First-principles data

monoclinic Al2 Cl8 Eu1 (space group P2/c, monoclinic) by r2SCAN+rVV10 -> elastic constant (C11) 16.1 GPa, elastic constant (C12) 5.8 GPa, elastic constant (C13) 11.7 GPa, elastic constant (C22) 44.3 GPa, elastic constant (C23) 14.9 GPa, elastic constant (C33) 36.2 GPa